DFT results

Q: What does PET-OMAD-S (machine-learned potential) give for CuHg2GaSe4 (space group I-42m, No. 121)?
A: The single-crystal elastic constant C44 is 27.66 GPa, the ν (Hill average) is 0.349, the longitudinal acoustic velocity (polycrystalline average) is 3.426 km/s, the aggregate shear-wave velocity VS is 1.650 km/s and the Debye temperature ΘD from the average sound velocity is 189.1 K.